{"formula": "orthorhombic AlNi₂ZrY", "sg": "Imm2, #44", "xc": "DFT-LDA", "remark": "doubtful: it includes the strain energy of another functional's geometry", "energy of formation [eV per atom]": -0.51}